{"compound": "monolayer h-BN/1T-TaS2", "method": "r2SCAN+rVV10 with HSE06 band edges", "electron injection barrier [eV]": 4.132, "hole injection barrier [eV]": 1.489}
{"compound": "Ni3P(100) contact on PtGeSe(010)", "method": "r2SCAN+rVV10 with HSE06 band edges", "remark": "this method failed a lab check: a barrier's change between two metals on one substrate", "electron injection barrier [eV]": 0.21, "hole injection barrier [eV]": 0.69}
{"compound": "CrP2/α-Ga2O3(0001) stack", "method": "r2SCAN with HSE06 band edges", "remark": "this method failed its lab check", "electron injection barrier [eV]": 1.11, "hole injection barrier [eV]": 3.51}
{"compound": "monolayer SnSe2/Os(10-10)", "method": "r2SCAN+rVV10 with HSE06 band edges", "remark": "the sheet didn't stay whole; this method failed a lab check: a barrier's change between two contacts, against spectra", "electron injection barrier [eV]": 0.349, "hole injection barrier [eV]": 1.086}
{"compound": "α-FeSi2/Si(111) stack", "method": "r2SCAN with HSE06 band edges", "remark": "this method failed its lab check", "electron injection barrier [eV]": 0.68, "hole injection barrier [eV]": 0.43, "experimental value": "FeSi2 on Si: Schottky barrier for electrons 0.98 eV ((111) face, laterally homogeneous, image-force corrected, I/V)"}
{"compound": "Im-3m Cr(110) on I-42d CdSiAs2(101)", "method": "r2SCAN+rVV10 with HSE06 band edges", "remark": "this method failed a lab check: a barrier's change between two metals on one substrate", "electron injection barrier [eV]": 0.97, "hole injection barrier [eV]": 0.49}
{"compound": "a-Hf0.8Ti0.2O1.45N0.36/Ge gate stack", "method": "r2SCAN with hybrid band edges", "remark": "a learned potential made the glass; this method failed its lab check", "electron barrier height [eV]": 1.521, "hole barrier height [eV]": 2.332}
{"compound": "Ta2Co/AlGaN2(000-1) stack", "method": "r2SCAN with HSE06 band edges", "remark": "this method failed its lab check", "electron injection barrier [eV]": 1.55, "hole injection barrier [eV]": 2.64}
{"compound": "Ti5Si4(001) contact on ZnSiAs2(110)", "method": "r2SCAN+rVV10 with HSE06 band edges", "remark": "this method failed a lab check: a barrier's change between two metals on one substrate", "electron injection barrier [eV]": 1.00, "hole injection barrier [eV]": 0.69}
{"compound": "AlB2(10-12) contact on Si(100)", "method": "r2SCAN+rVV10 with HSE06 band edges", "remark": "this method failed a lab check: a barrier's change between two metals on one substrate", "electron injection barrier [eV]": 0.55, "hole injection barrier [eV]": 0.56}
{"compound": "Ho(0001) contact on ZrCoBi(110)", "method": "r2SCAN+rVV10 with HSE06 band edges", "remark": "this method failed a lab check: a barrier's change between two metals on one substrate; 4f levels left out", "electron injection barrier [eV]": 0.45, "hole injection barrier [eV]": 0.84}
{"compound": "TiAl3(001) contact on Si(100)", "method": "r2SCAN+rVV10 with HSE06 band edges", "remark": "this method failed a lab check: a barrier's change between two metals on one substrate", "electron injection barrier [eV]": 0.31, "hole injection barrier [eV]": 0.81}
{"compound": "Ta2Co/GaSb(100) stack", "method": "r2SCAN with HSE06 band edges", "remark": "this method failed its lab check", "electron injection barrier [eV]": 0.45, "hole injection barrier [eV]": 0.09}
{"compound": "HfNi2Si2/AlN(000-1) stack", "method": "r2SCAN with HSE06 band edges", "remark": "this method failed its lab check", "electron injection barrier [eV]": 2.22, "hole injection barrier [eV]": 3.39}
{"compound": "SrSn(001) contact on Ba2PbO4(112)", "method": "r2SCAN+rVV10 with HSE06 band edges", "remark": "this method failed a lab check: a barrier's change between two metals on one substrate", "electron injection barrier [eV]": -0.26, "hole injection barrier [eV]": 2.67}
{"compound": "Hf in place of Ni at the interface of NiSi0.5Ge0.5(10-1) on Si0.5Ge0.5(111)", "system": "1.88×10¹⁴ per cm²", "method": "HSE06", "remark": "another sort of site lies lower; a lone dopant may differ; an idealized interface; the same calculation in r2SCAN failed its lab check", "electron Schottky barrier height [eV]": 0.63, "barrier height for hole injection from the contact [eV]": 0.29}
{"compound": "Fm-3m ThSe(100) on Fd-3m Si(100)", "method": "r2SCAN+rVV10 with HSE06 band edges", "remark": "this method failed a lab check: a barrier's change between two metals on one substrate", "electron injection barrier [eV]": 0.58, "hole injection barrier [eV]": 0.53}
{"compound": "I4/mmm La2BiO2(103) on C2/c Ta2O5(110)", "method": "r2SCAN+rVV10 with HSE06 band edges", "remark": "this method failed a lab check: a barrier's change between two metals on one substrate", "electron injection barrier [eV]": 0.71, "hole injection barrier [eV]": 3.98}
{"compound": "Ni(111) contact on In4Se3(010)", "method": "r2SCAN+rVV10 with HSE06 band edges", "remark": "this method failed a lab check: a barrier's change between two metals on one substrate", "electron injection barrier [eV]": 0.01, "hole injection barrier [eV]": 0.61}
{"compound": "FeB4/AlN(000-1) stack", "method": "r2SCAN with HSE06 band edges", "remark": "this method failed its lab check", "electron injection barrier [eV]": 0.96, "hole injection barrier [eV]": 4.65}
{"compound": "Dy/GaSb(100) stack", "method": "r2SCAN with HSE06 band edges", "remark": "this method failed a lab check: a barrier's change between two contacts on one III–V crystal; this method failed a lab check: a barrier's change between two nitrides or other such compounds on Si or Ge; 4f levels left out", "electron injection barrier [eV]": -0.05, "hole injection barrier [eV]": 0.59}
{"compound": "Ag(110) contact on GaAs(110) with As replaced by O at the interface", "system": "incorporated dose: 2.2x10^14 at/cm2", "method": "r2SCAN", "remark": "an idealized interface; this method failed its lab check on Si and Ge", "electron Schottky barrier height [eV]": 0.50, "barrier height for hole injection from the contact [eV]": 0.46}
{"compound": "Hf2Cu on AlN(10-10)", "method": "r2SCAN with HSE06 band edges", "remark": "this method failed its lab check", "electron injection barrier [eV]": 2.35, "hole injection barrier [eV]": 3.26}
{"compound": "monolayer MoSe2 on Ir(111)", "method": "r2SCAN+rVV10 with HSE06 band edges", "remark": "this method failed a lab check: a barrier's change between two contacts, against spectra", "electron injection barrier [eV]": 0.918, "hole injection barrier [eV]": 0.887}